Computed values

When the reaction O-AlEt2* + O3 → O-AlEt(CH2CH2-OOOH)* (oxidant's insertion; following O-H* + AlEt3 → O-AlEt2* + C2H6; the grafted Al is bonded to one O and one OH of the surface) on α-cristobalite SiO2(101) with 4.9 Q3 silanols (single Si-OH) per nm² (1.63 nm² cell) is calculated with RPBE//r²SCAN+rVV10 (remark: not checked against measurements; a higher saddle may lie on the way; a lower path may exist; a spin crossing wasn't calculated; one determinant describes ozone poorly), the E_TS relative to separated reactants is -0.19 eV and the reverse reaction barrier measured from an intermediate is 1.58 eV. When the reaction In-O + H2 → In-H + H-O of one molecule with one In-O bond in amorphous InGaZnO4 (lowest found in a search over such bonds) is calculated with PBE0-D3(BJ) on r²SCAN+rVV10 geometries (remark: barely checked against measurements; a learned potential made the glass; probably about 0.2 eV too low, to judge by coupled cluster on molecules; the search is unsure in glasses with a metal; reducing the cations instead may be far more favourable; includes a lasting rearrangement of the glass), the barrier height ΔE‡ relative to the infinitely separated molecule and glass is 0.56 eV.